Mg2Ti5N8 (C2/m); r²SCAN; density: 4.34 g/cm³; energy above competing phases: 43 meV/atom; cohesive energy: 5.93 eV/atom